First-principles data

AlHf4Se4S4 in F-43m by r²SCAN+rVV10 → bulk modulus 68 GPa
zinc titanium nitride (ZnTi4N5) in I4/m by DFT-r2SCAN → bulk modulus 276 GPa
TlBa2Sr2V3O12 in I41/acd by DFT-r2SCAN → bulk modulus 74 GPa
HoB12 (holmium dodecaboride) in Fm-3m by DFT-r2SCAN → bulk modulus 226 GPa
Zn2AsCl in I-42d by r²SCAN+rVV10 → bulk modulus 45 GPa
Zn12GaAl3Sb8Te10 in P21 by r²SCAN+rVV10 → bulk modulus 52 GPa
LiSr2AgB2S6 in P21/c by DFT-r2SCAN → bulk modulus 34 GPa
In4Bi3 intermetallic in I-43d by DFT-r2SCAN → bulk modulus 46 GPa
yttrium iridium hydride (YIrH6) in P3_221 by DFT-r2SCAN → bulk modulus 69 GPa
TiO2 (titanium dioxide) in C2/m by DFT-r2SCAN → bulk modulus 106 GPa [experiment: TiO2 (tetragonal): bulk modulus = 206 GPa (polycrystal, 293 K, isotropic average from single-crystal data)]
Ag2MgGeS4 in I-4 by DFT-r2SCAN → bulk modulus 60 GPa
cadmium tin oxide (CdSn2O5) in C2/c by r²SCAN+rVV10 → bulk modulus 160 GPa